Within r2SCAN+rVV10, ordered Mg0.5Cd0.5Se0.5S0.5 [P3m1, No. 156] is found to have a calculated density of 4.05 g/cm³, an energy relative to the most stable decomposition products of 64 meV per atom and a cohesive energy per atom of 3.38 eV atom⁻¹.
YMn4Ga4Al4 [I4/mmm] was studied in r2SCAN, for the best-conducting or the mean polarisation (remark: above a zero of ε1 at 1.83 eV that is too damped to count), where its lowest plasmon excitation energy (polarization-averaged or polarized along the best-conducting direction) equals 16.08 eV.
Within r²SCAN, Ba2NiO4 [I4/mmm] is found to have a shear modulus G of 48 GPa and a Young's modulus E of 123 GPa.
Ni6TaHf [P-6m2, No. 187] was studied in r2SCAN, from the Fermi surface, where its mean plasma energy ħω_p equals 3.15 eV.
Zr3Si [P42/n, No. 86] was studied in r²SCAN, where its ρλ equals 31.0 10⁻¹⁶ Ω m², its best-axis resistivity scaling figure of merit ρ0 × λ equals 24.8 10⁻¹⁶ Ω m², its resistivity × electron MFP, worst axis equals 35.4 10⁻¹⁶ Ω m² and its transport spin polarization (negative if minority spins dominate) equals 0.00 %.
Ru2Ra3O9 [R-3c, No. 167] was studied in HSE, where its calculated electronic band gap equals 1.0 eV.
Ni2Y5Sb [I4/mcm, No. 140] was studied in r²SCAN, where its mean atomic volume equals 24 Å3/atom.
Ti2ScN3 [P-3m1, No. 164] was studied in isotropic Eliashberg theory in r2SCAN, where its isotropic Eliashberg Tc (r2SCAN) equals 4.9 K.
Li2SrNb2O7 [Cmcm] was studied in DD-RSH-CAM with spin-orbit coupling, where its calculated electronic band gap equals 4.3 eV.
Within r²SCAN, Ca2BN [C2/m, No. 12] is found to have a shear modulus G of 26 GPa and a Young's modulus E of 65 GPa.
Within r2SCAN+U, WTaO5 [C2/c, No. 15] is found to have a lowest optic-mode frequency ω_opt,min of -80 1/cm.
GeSi2Te6 [C2/c] was studied in derived from AMSET without the carriers' screening of phonons (r2SCAN's bands fitted to HSE06's, with spin-orbit coupling), and from the phonons' Boltzmann equation (r2SCAN+rVV10), where its ZT_max (p-type, T = 600 K, κph scaled from 300 K) equals 0.578.
Pd3Te4 [R-3m, No. 166] was studied in optB86b-vdW, where its mean atomic volume equals 23 Å3/atom.
Within r2SCAN+U, beta-VO(SO4) [Pnma] is found to have a shear modulus G of 45 GPa and a Young's modulus E of 109 GPa.
Within r²SCAN, the (0 0 1) surface of BiBaBS4 [P-1, No. 2] is found to have a surface formation energy of 0.2 J/m2.
Hf2SnSb3 [P-4m2] was studied in r2SCAN+rVV10, where its mean atomic volume equals 24 Å3/atom.